Calculated properties

chemisorbed oxygen on V/Ti(0001) capped with one monolayer of Ti
functional: r²SCAN (VASP, free layers: 2, k points: 12, layers: 4)
E_ads(O) at 1/4 ML: -6.49 eV

In for Si in plane 2 (site 2, with 2 Ge and 2 Si as neighbours) at a contact of amorphous Ti0.50(Si,Ge)0.50 on Si0.5Ge0.5, sample 3
functional: HSE06 with spin–orbit coupling
E_seg (bulk → site): -1.16 eV
change in n-type Schottky barrier height: 0.180 eV

oxygen on a monolayer of Ni on Co on Ni(111) at +2% strain
functional: r²SCAN (VASP)
E_ads(O) at 1/4 ML: -2.28 eV
work function change at 1/4 ML: 0.94 eV

(11-22) ruthenium grain boundary containing an interstitial carbon impurity in cavity 3
functional: r²SCAN
ΔE_seg per defect: 0.0800 eV
grain boundary expansion: 0.416 Å

a (31-40) grain boundary in Ru with O in hole 1
functional: r²SCAN
ΔE_seg per defect: -1.96 eV
grain boundary expansion: 0.434 Å

a (10-15) grain boundary in Ru with C in hole 1 and O for its tight atom
functional: r²SCAN
ΔE_seg per defect: -1.81 eV
grain boundary expansion: 0.525 Å

Ga for Si in plane 4 (site 4, with 4 Si as neighbours) at a contact of amorphous Ti0.50Si0.50 on Si, sample 9
functional: r²SCAN
dopant-induced volume change ΔV: 0.00712 Å^3
residual energy following removal of the dopant impurity: 0.00095 eV
absolute residual volume change after dopant removal: 0.14 Å^3

Σ9(114) grain boundary in Mo with S in hole 1 and C in hole 3 and O for its tight atom
functional: LDA (SIESTA, on a learned potential's structure, single-ζ)
specific resistance: 1.756 fΩ m²

Σ = 7 (123) CSL boundary in molybdenum (second structure) with carbon both inserted in cavity 1 and substituted at the compressed site
functional: r²SCAN (VASP, on a learned potential's structure, cutoff ev: 450, grain ang: 13, mesh ang: 32, relaxed ang: 9, semicore: True)
ΔE_seg per defect: -1.78 eV

Σ = 9 (114) CSL boundary in molybdenum containing S in interstitial void 1, O in interstitial void 3 and S in place of the tightly packed host atom
functional: r²SCAN (CP2K, on a learned potential's structure, mesh ang: 28, transmission mesh ang: 130)
specific resistance: 1.927 fΩ m²

oxygen on Rh(111) at -2.5% strain
functional: the mean of r²SCAN and BEEF-vdW
E_ads(O) at 1/4 ML: -1.89 eV
differential adsorption energy of oxygen on going from 1/4 to 1/2 monolayer: -1.42 eV
differential O adsorption energy from 1/2 to 1 ML: -0.18 eV
work function change at 1/4 ML: 0.71 eV
ν(O–surface) at 1/4 ML coverage: 504 cm-1
energy cost of switching the first and second atomic layers with O on the surface: 0.00 eV per atom

O/Mo(110) system after a total O2 exposure of 10 L at T = 300 K
functional: r²SCAN (VASP)
E_ads of the last O atoms: -4.44 eV
integral adsorption energy per O atom: -4.30 eV

O/Ir(111)
functional: r²SCAN (VASP, four layers)
E_ads(O) at 1/4 ML: -1.69 eV
work function change at 1/4 ML: 0.21 eV

oxygen adlayer on a Zr(0001) slab strained by +0.7%
functional: HSE06 (VASP, free layers: 2, layers: 4)
differential O adsorption energy from 1/2 to 1 ML: -5.24 eV

Σ11(113) rhodium grain boundary with hydrogen segregated to interstices 1 and 2
functional: r²SCAN
ΔE_seg per defect: -0.14 eV
interfacial energy of the grain boundary: 0.12 J/m2
grain boundary expansion: 0.392 Å
specific resistance: 0.31 fΩ m²

O making the Si(0)-Si(+3)-O diffusion jump at the (111)-oriented Si/SiO2 boundary (structural model E, entry no. 33, 2.43 Å Si-Si bond, 131° Si-O-Si angle)
functional: HSE06 (VASP, on relaxed structures)
defect formation energy E_form, taking the atom in crystalline silicon as the reference: -2.00 eV

Rh Σ19(331) GB with O_i at site 1
functional: r²SCAN (VASP, on a learned potential's structure, cutoff ev: 450, mesh ang: 32, semicore: True)
ΔE_seg per defect: -1.53 eV
interfacial energy of the grain boundary: -0.28 J/m2

a Σ13(320) grain boundary in Cu with C in hole 2
functional: LDA (SIESTA, on a learned potential's structure, single-ζ)
specific resistance: 0.633 fΩ m²

Σ5(310) grain boundary in Cu (structure 2)
functional: LDA (SIESTA, unrelaxed, basis: double-ζ polarised, mesh ang: 28, transmission mesh ang: 130)
specific resistance: 0.207 fΩ m²

oxygen adlayer on a Fe(110) slab strained by +2%
functional: RPA (VASP)
E_ads(O) at 1/4 ML: -2.98 eV
differential adsorption energy of oxygen on going from 1/4 to 1/2 monolayer: -2.31 eV

atomic oxygen on the Pd monolayer supported on Rh/Ir(111) at a strain of +1%
functional: r²SCAN (VASP, four layers)
E_ads(O) at 1/4 ML: -1.19 eV
ν(O–surface) at 1/4 ML coverage: 456 cm-1

a-Ti0.50Si0.50/Si (contact sample 5, dopant: B_Si, plane 4, site 1, NN: 4 Si)
functional: a tunnelling model on HSE06 with spin–orbit coupling
log10 of the specific contact resistivity in Ω·cm²: -9.14

Σ19(116) grain boundary in Mo with C in hole 3 and S for its roomy atom and C for its tight atom
functional: PET-MAD (a learned potential)
ΔE_seg per defect: -1.15 eV
interfacial energy of the grain boundary: 0.0800 J/m2
grain boundary expansion: 0.892 Å

Ga_Si at the a-Ti0.50(Si,Ge)0.50/Si0.5Ge0.5 contact (sample 4, plane 3, site 1, neighbours: 3 Ge, 1 Si)
functional: r²SCAN
dopant-induced volume change ΔV: -1.43 Å^3
residual energy following removal of the dopant impurity: 0.00063 eV
absolute residual volume change after dopant removal: 0.52 Å^3